Calculated properties

At the r²SCANh level, F1 Se1 Y1 [No. 63] shows a total magnetic moment per atom of 0.0 Bohr magnetons per atom.

At the PBE level, O6 Sr2 Ti1 Zr1 [No. 87] shows a total magnetic moment per atom of 0.0 Bohr magnetons per atom.

According to r²SCAN, As1 Mn1 O4 [No. 14] has a total magnetic moment per atom of 0.0 Bohr magnetons per atom.

At the r²SCAN+rVV10 level, NaAcTc2O6 [Cmcm] shows a total magnetic moment per atom of 0.0 Bohr magnetons per atom.

At the r²SCAN+U level, Co2 F7 Rb1 [No. 13] shows a total magnetic moment per atom of 0.0 Bohr magnetons per atom.

According to r²SCAN+rVV10, As2 F7 K1 [No. 44] has a total magnetic moment per atom of 0.0 Bohr magnetons per atom.

At the r²SCAN level, Hg6 Si2 Sm7 [No. 65] (remark: 4f moments left out; the magnetic order is undecided) shows a total magnetic moment per atom of 0.1 Bohr magnetons per atom.

At the r²SCAN+rVV10 level, BaPb2Cl6 [P-62m] shows a total magnetic moment per atom of 0.0 Bohr magnetons per atom.

According to r²SCAN, Sr2CuSbO6 [I4/m] has a total magnetic moment per atom of 0.0 Bohr magnetons per atom.

According to r²SCAN, Li1 O4 Si1 Y1 [No. 82] has a total magnetic moment per atom of 0.0 Bohr magnetons per atom.

According to PBE0, Cl1 Na1 Ne4 O4 [No. 216] has a total magnetic moment per atom of 0.0 Bohr magnetons per atom.

At the PBE level, Ni4 Os1 Re1 Ta4 [No. 123] shows a total magnetic moment per atom of 0.0 Bohr magnetons per atom.

At the HSE06 level, Mg1 O6 P2 [No. 21] shows a total magnetic moment per atom of 0.0 Bohr magnetons per atom.

According to r²SCAN, hollandite KMo4O8 [No. 87] has a total magnetic moment per atom of 0.0 Bohr magnetons per atom.

At the r²SCAN level, LiBe2AlO4 [P-3m1] shows a total magnetic moment per atom of 0.0 Bohr magnetons per atom.

According to r²SCAN+rVV10, trigonal Li2ZrF6 has a total magnetic moment per atom of 0.0 Bohr magnetons per atom.